According to r2SCAN+D3(BJ)-ATM, lithium tantalum niobium oxide (LiTaNb2O8) (Cm, no. 8) (remark: doubtful) has a harmonic mean of the directional hole effective masses of 3.788 mₑ.
According to DFT (PBEsol), Cu2ZnSnO4 (C2/m) (remark: doubtful) has a harmonic mean of the directional hole effective masses of 2.413 mₑ.
According to optB86b-vdW+U, InN4PZn2 (I-4, no. 82) has a harmonic mean of the directional hole effective masses of 1.011 mₑ.
According to DFT (PBEsol), SrZrF6 (Fm-3m) (remark: doubtful) has a harmonic mean of the directional hole effective masses of 5.897 mₑ.
At the r2SCAN meta-GGA level, C7Si4Zr3 (R3m, no. 160) shows a harmonic mean of the directional hole effective masses of 1.688 mₑ.
At the DFT-LDA level, barium copper oxide (BaCu2O4) (I41/a, no. 88) (remark: doubtful) shows a harmonic mean of the directional hole effective masses of 3.697 mₑ.
According to r2SCAN meta-GGA, ordered Hg0.375Zn0.625S0.875Se0.125 (P3m1, no. 156) has a harmonic mean of the directional hole effective masses of 0.385 mₑ.
According to DFT (PBEsol), BiCa4ISSe (I-4m2, no. 119) (remark: doubtful) has a harmonic mean of the directional hole effective masses of 0.369 mₑ.
According to TM, sodium silver telluride (NaAgTe) (Cmme, no. 67) has a harmonic mean of the directional hole effective masses of 0.813 mₑ.
At the r2SCAN meta-GGA level, Au3S3TaTe (R3m, no. 160) shows a harmonic mean of the directional hole effective masses of 0.494 mₑ.
At the rMGGAC level, KHCl2 (C2/c) (remark: doubtful) shows a harmonic mean of the directional hole effective masses of 2.237 mₑ.
According to r2SCAN+rVV10, Mg3Sb2O8 (R-3m) (remark: doubtful) has a harmonic mean of the directional hole effective masses of 0.968 mₑ.
According to r2SCAN meta-GGA, LaTaN2O (Pmc21) (remark: doubtful) has a harmonic mean of the directional hole effective masses of 1.421 mₑ.
At the HLE17 level, ordered Lu2S2Te0.5Se0.5 (C2/m, no. 12) shows a harmonic mean of the directional hole effective masses of 1.294 mₑ.
At the r2SCAN+rVV10 level, barium bismuth selenide (Ba3Bi2Se6) (R-3m, no. 166) shows a harmonic mean of the directional hole effective masses of 0.617 mₑ.
According to rVV10, AlCl2CrO2 (Pmm2, no. 25) (remark: doubtful) has a harmonic mean of the directional hole effective masses of 1.109 mₑ.